DFT results

At the r²SCAN+rVV10 level, the band of the rock of CH3 bonded to C (mixed with the rock of CH3 bonded to N; rock of CH2 bonded to C and N; the higher in wavenumber of 2 such; one mode per cell) at the reacting site after the step O-H* + (O)2Hf(NEtMe)2* → (O)3Hf(NEtMe)* + HNEtMe (earlier: Hf(NEtMe)4 binds at O-H and loses NEtMe as HNEtMe, then the grafted group loses NEtMe as HNEtMe to another O-H) on a-SiO2 with 4.1 surface OH sites per nm² (1.5 nm² cell) (remark: one small patch, and a learned potential made the glass; the product may have lower forms) shows a relative contribution of the named vibration to the band of 25 %.